V_O near the interfaces of a Hf0.5Zr0.5O2/SiO2 bilayer on Si(001), 1.6 Å into the amorphous SiO2 from interface 2, the first interface of SiO2 with Hf0.5Zr0.5O2, at a site bonded to 2 Si, Fermi level at the VBM of Si, against O2 molecules by r2SCAN (remark: one site in one model; not checked against measurements) → formation energy (charge 0) 5.21 eV
Hf(N(CH3)2)4(NH3) adsorbed on Hf/N-terminated HfN(100) by RPBE//rev-vdW-DF2 (remark: the same calculation in rev-vdW-DF2 missed its lab check) → formation energy (against Hf(s), CH4(g), NH3(g) and H2(g)) 7.82 eV
interstitial-type H defect near the interface of an orthorhombic HfO2(100) layer on non-crystalline SiO2, 1.5 Å into the amorphous SiO2 from interface 2, bonded to 1 O at charge +1, bonded to 1 Hf + 1 Si at charge -1, Fermi level at the VBM of orthorhombic HfO2, against H2 molecules by HSE06 (remark: one site in one model; the H stays a proton, with its electrons on the stack's own atoms; not checked against measurements) → formation energy (charge 0) 1.93 eV
CHCCHCC(ads) on (Al,Co)-terminated CoAl(110) with AlCl(ads) already present at 5.5 nm⁻², supercell area of 0.91 nm² by optB88-vdW//rev-vdW-DF2 (remark: the same calculation in rev-vdW-DF2 missed its lab check on clean surfaces; an adsorbed state may be short-lived) → formation energy (against CH4(g) and H2(g)) 7.45 eV, change in adsorption energy from the clean surface (positive if weaker) 1.35 eV
atomic Mo on Si-terminated Mo3Si(110) with 14.8 Si per nm² preadsorbed, supercell area of 1.35 nm² by optB88-vdW//rev-vdW-DF2 (remark: the same calculation in rev-vdW-DF2 missed its lab check on clean surfaces; the layer has a lower arrangement that the search missed) → formation energy (against Mo(s)) 0.65 eV, change in adsorption energy from the clean surface (positive if weaker) -0.54 eV
Si vacancy near the SiO2 interface with fully relaxed (001)-oriented Si0.25Ge0.75, 2.4 Å inside Si0.25Ge0.75 measured from interface 1, 2 Ge + 2 Si first neighbours, Fermi energy at the top of the Si0.25Ge0.75 valence band, μ_Si referenced to Si by r2SCAN (remark: one site in one model; includes a wider rearrangement of the stack; not checked against measurements) → formation energy (charge -1) 3.04 eV
interstitial O near the interface of SiO2 on Si0.75Ge0.25(001) strained to Si, 1.9 Å into the amorphous SiO2 from interface 1, bonded to 1 Ge + 2 Si at charge +1, bonded to 2 Si at charge -2, Fermi level at the VBM of Si0.75Ge0.25, against O2 molecules by HISS (remark: one site in one model; not checked against measurements) → formation energy (charge 0) -4.72 eV, formation energy (charge -1) -2.16 eV
atomic H adsorbed on Si-terminated MnP-type RhSi(011) (axes b < a < c) precovered with 4.4 PF3 per nm², supercell area of 1.58 nm² by r²SCAN+rVV10//rev-vdW-DF2 (remark: the same calculation in rev-vdW-DF2 missed its lab check on clean surfaces) → formation energy (against H2(g)) -0.42 eV, change in adsorption energy from the clean surface (positive if weaker) -0.05 eV